Computed values

| formula | symmetry | case | expt. | method | shear modulus of elasticity [GPa] | Young's modulus E [GPa] |
|---|---|---|---|---|---|---|
| WReCo2Si2 | Imm2 | - | - | r2SCAN | 183.1 | 460 |
| Sc3Ni4Si4 | Immm | - | - | r2SCAN | 102 | 249 |
| tantalum heminitride | P-31m | no spin | Ta2N (P63/mmc): Young's modulus 350 GPa (as-sputtered, less dense than annealed film, on sapphire, nanoindentation) | PBE | 153 | 388 |
| Pd2HgGe | Cmcm | - | - | r2SCAN | 26 | 72 |